First-principles data

Calculations on Sc3Ti4WN8 [C2/m] with r²SCAN yield a shear modulus of 185 GPa and an elastic modulus of 454 GPa.